Calculated properties

Within CCSD(T)//ωB97X-D3(BJ), the gas-phase ion-pair formation e⁻ + ZrF4(NCMe) → ZrF3(NCMe)⁺ + F⁻ + e⁻ (NCMe: acetonitrile) (remark: not checked against measurements) is found to have a thermochemical threshold at 0 K of 9.04 eV.

Within binary-encounter-Bethe (BEB) theory on G0W0 levels//ωB97X-D3(BJ), gaseous CBr2I2 (name: dibromodiiodomethane) (remark: not checked against measurements) is found to have a total electron-impact ionization cross section at 70 eV of 21.2 Å², a total electron-impact ionization cross section at 100 eV of 19.5 Å², a total electron-impact ionization cross section at 200 eV of 14.3 Å², a total electron-impact ionization cross section at 500 eV of 7.91 Å² and a total electron-impact ionization cross section at 1000 eV of 4.67 Å².

An O atom (bonded to 1 In, 1 Ga and 2 Zn at 1.98 to 2.18 Å) in amorphous mixed oxide of indium, gallium and zinc in the atomic proportions 2:1:3 (defect-free, melt-quenched sample 6) was studied in r2SCAN with semicore states (remark: such values missed their lab check; a learned potential made the glass), where its C_Q (e²qQ/h) of ¹⁷O equals 4.37 MHz.

Within PBEsol on HSE06 geometries, vanadium (V, which isn't a vacancy) on Al's site in alpha-Al2O3 [R-3c] (charge 0, spin 1, about C3 symmetry, nucleus: Al with 6 O at 1.85 to 1.99 Å, 2.69 Å from the atom with the most spin) is found to have an aluminum-27 nuclear quadrupole coupling eQV_zz/h of 2.74 MHz and a N↑ − N↓ in the atom's Voronoi cell of 0.001 electrons.

near-interface Ti_Si in SiO2/4H-SiC (polar faces) (site bound to 4 C in 4H-SiC, 1.3 Å from interface 2, where its (000-1) carbon face meets SiO2) was studied in HISS (remark: one site in one model; one charge is only metastable; includes a wider rearrangement of the stack), where its ε(+2/+1) − E_VBM, 4H-SiC equals -1.10 eV.

Within HSE06 ΔSCF, an O atom (bonded to 1 Ga at 1.82 Å, 1 Zn at 1.98 Å and 1 In at 2.08 Å; 1.6 Å from the defect's centre; 3.0 Å into the amorphous InGa3Zn2O8 from the interface) at interstitial H (charge +1; 1.6 Å into the amorphous InGa3Zn2O8 from the interface) in a stack of amorphous Al2O3 on amorphous InGa3Zn2O8 (remark: atoms' shifts narrowly missed their lab check; one small model of the interface) is found to have an O 1s BE shift vs. the same atom without the defect of 0.56 eV.

The etch step (*N)2(*NH)Si(CH3) + HCl(g) → (*N)2(*NH)SiCl + CH4(g) (HCl replacing CH3) on β-Si3N4(0001) with NH2 and NH coverages of 6.0 and 6.0 nm⁻² (computational cell spanning 1.50 nm² in the surface plane) was studied in transition-state theory on rev-vdW-DF2//r2SCAN+rVV10 (remark: r2SCAN+rVV10 missed its lab check on barriers; a higher saddle may lie on the way; the saddle may be that of another motion), where its log10 of the elementary-step rate per free surface site in s⁻¹ from the gas at p = 1 Torr and T = 250 °C equals -6.3 and its log10 of the elementary-step rate per free surface site in s⁻¹ from the gas at p = 1 Torr and T = 600 °C equals -2.2.

The recoil ejection of OH from the surface of rearranged form of bare monoclinic HfO2(001), then modified (added HCl: 0.9 per nm²) (kick along the outward normal to the group OH as a whole, which has 2 O-Hf bonds to the surface and whose O lies 0.94 Å below the highest atom, 1.06 nm² cell at 0 K) was studied in r2SCAN+rVV10 on r2SCAN geometries (remark: not checked against measurements), where its unrelaxed removal energy of neutral OH (all atoms fixed) equals 6.43 eV.

Within DFT (r2SCAN), Ni-site Bi in amorphous Ni55W45 (mean across local environments, one per site) (remark: a learned potential made the glass) is found to have an atoms-in-molecules (AIM) charge on Bi of -0.05 e, a V_Bader(Bi) of 18.2 Å^3, a magnetic moment of Bi of 0 μ_B and a nearest-neighbor distance of Bi of 2.48 Å.

B on Ga's site next to Sn on Ga's site in zinc-blende GaAs [F-43m] (charge +1, atom: Sn with 4 As at 2.59 to 2.63 Å, part of the defect) was studied in HSE06 ΔSCF on r2SCAN geometries (remark: such values missed their lab check, which had only other elements; one k-point can split like atoms by about 0.3 eV), where its Sn 3d XPS chemical shift vs. Sn on the Ga site (q = +1) equals -0.01 eV.

Within HSE06 on r2SCAN geometries, an In atom (bonded to 5 O; 3.46 Å from the defect) at an O vacancy holding one H (charge +1; as H on metal; the missing O was bonded to 1 In, 1 Ga and 2 Zn; nearest metals In at 2.0 Å, Zn at 2.1 Å, Zn at 2.3 Å, Ga at 2.5 Å and In at 3.6 Å) in amorphous mixed oxide of indium, gallium and zinc in the atomic proportions 3:2:1 (remark: such values missed their lab check, which had only other elements; a learned potential made the glass; includes a lasting rearrangement of the glass) is found to have a ¹¹⁵In quadrupolar coupling constant C_Q of -201 MHz.

A C atom (bonded to 3 H and C) of intact adsorbed BuSH on bare Co(0001) (coverage 1.19 per nm²) was studied in r2SCAN ΔSCF on r2SCAN+rVV10 geometries (remark: its lab check passed, but had no case like this; at best metastable, as a reacted form is lower; the hole is probably overscreened in this small cell), where its C 1s core-level binding energy (CLBE, Fermi-level reference, aligned to one measured peak) equals 284.98 eV.